Simulation summary

HSE06 (relaxed in HSE06) gives V_O defect in amorphous InGaZnO₄ generated with a cooling rate of 270 K/ps (simulation cell of 168 atoms, sample ID 3) (remark: a learned potential made the glass; not checked against measurements; corrected for the glass's own relaxation) a long-range migration enthalpy E_m from the ground-state site, q = +2 of 1.33 eV.